When ScP3O9 in P-1 is calculated with hybrid DFT (HSE06), the calculated least direct gap is 7.55 eV.

When the (01-11) facet of Cr7Mo in R-3m is calculated with DFT (r2SCAN), the surface energy is 2.96 J/m².

We ran DFT (r2SCAN) on the (210) surface of Sc2BiTe in Pbcm and found that its surface energy is 0.75 J/m².

When the (114) facet of Mo4Ta3Ti2 in I4/mmm is calculated with DFT (LDA), the work function is 4.41 eV.

When the (150) surface of Hf3GaC in Cmcm is calculated with DFT (r2SCAN), the surface energy is 2.18 J/m².

We ran r2SCAN+rVV10 on ZrCuKS3 in Cmcm and found that its energy of formation is -1.50 eV per atom.

We ran DFT (r2SCAN) on Ir4TaMg3 in P4/mmm and found that its bulk modulus is 193 GPa.

When the (0001) surface of Zr2Fe3Si in P63/mmc is calculated with RPBE, the adsorption energy of O by RPBE is -1.325 eV.

We ran r2SCAN+U on MnGeB2O6 in R-3 and found that its shear modulus is 86 GPa and its Young's modulus is 220 GPa.

We ran DFT (r2SCAN) on the (10-1) facet of OsGe2 in C2/m and found that its surface energy is 1.24 J/m².

We ran DFT (r2SCAN) on a neutral lanthanum monovacancy (VLa) in AgLaSb2 in P4/nmm (La-rich) and found that its defect formation energy is 5.26 eV.

When a fluorine interstitial defect (F_i) in garnet-type Ga2Ca3Ge3O12 is calculated with r2SCAN, against HSE06's band edges, the defect's donor level, below the conduction-band bottom is 3.06 eV, the defect's deepest level, from the nearer band edge is 2.06 eV and the defect's acceptor level, above the valence-band top is 2.06 eV.

When Cd2OTe in I-42d is calculated with hybrid DFT (HSE06), the calculated band gap is 0.45 eV.

When NO3Br in P212121 is calculated with hybrid DFT (HSE06), the calculated least direct gap is 3.75 eV and the calculated band gap with spin-orbit coupling is 3.65 eV.

We ran derived from the study of a defect (r2SCAN, against HSE06's band edges), and from the study of self-trapping (r2SCAN, with the carrier's self-interaction removed) on a hydrogen interstitial defect (H_i) in AlInO3 in P63/mmc and found that its cost of replacing a hole by a proton is -0.68 eV.

We ran DFT (r2SCAN) on GaCo8Fe4Si3 in R-3m and found that its shear modulus is 119 GPa and its Young's modulus is 305 GPa.

We ran RPBE on the (20-1) surface of Fe6BP in C2 and found that its adsorption energy of whole N2 in RPBE is -0.29 eV.

When NbMg2N3 in C2/c is calculated with DFT (r2SCAN), the elongation of the equilibrium shape is 1.06, the flatness of the equilibrium shape is 1.43, the share of the equilibrium shape on its main form of face is 35 %, the mean surface energy of the equilibrium shape is 1.38 J/m², the formation energy of a 5 nm particle is -1.097 eV per atom and the sphericity of the equilibrium shape is 0.873.

We ran DFT (r2SCAN) on Ta2Ti3C4 in C2/m and found that its energy of formation is -0.89 eV per atom.

We ran r2SCAN+rVV10 on Al2Zn3S6 in R3 and found that its bulk modulus is 56 GPa.

We ran DFT (r2SCAN) on WMg3O6 in R3 and found that its shear modulus is 84.8 GPa and its Young's modulus is 215 GPa.

When the (100) facet of ordered Hf0.5Zr0.5Zn in Fm-3m is calculated with DFT (r2SCAN), the surface energy is 2.09 J/m².

We ran DFT (r2SCAN) on klockmannite CuSe in P63/mmc and found that its net moment is 0.00 μB per atom.

When Na2SiN2 in Ibam is calculated with DFT (r2SCAN), the volume is 12.3 Å³ per atom.

We ran an optimally tuned hybrid (PBE-based) on SiTeS in P21/c and found that its tuned share of exact exchange at short range is 34.7 % and its spread of the Wannier function that it's tuned on is 2.90 Å².

When RuAsTe in P21/c is calculated with r2SCAN+rVV10, the binding energy of a hydrogen-like donor is 24.2 meV, the orbital radius of a hydrogen-like donor is 11.2 Å and the static permittivity that screens a point charge is 25.3.

We ran r2SCAN+rVV10, against HSE06's band edges on a hydrogen interstitial defect (H_i) in half-Heusler PtYSb and found that its defect's deepest level, from the nearer band edge is 0.15 eV, its defect's donor level, below the conduction-band bottom is 0.71 eV, its defect's acceptor level, above the valence-band top is 0.15 eV and its formation energy of interstitial H⁺ at the valence-band top is 1.60 eV.

We ran DFT (r2SCAN) on the (001) facet of GaIr2La2 in C2/c and found that its work function is 2.71 eV.

When Ga4CdSb4S in R3m is calculated with r2SCAN+rVV10, the shear modulus is 31 GPa and the Young's modulus is 78 GPa.

When Te2SeO7 in Pmn21 is calculated with DFT (r2SCAN), the energy of formation is -0.89 eV per atom.

When Ir3Ba2O8 in R-3m is calculated with DFT (r2SCAN), the shear modulus is 38 GPa and the Young's modulus is 103 GPa.

When a neutral manganese monovacancy (VMn) in PdMnGe in P-62m is calculated with DFT (r2SCAN), the change of the net moment by a vacancy is -2.68 μB.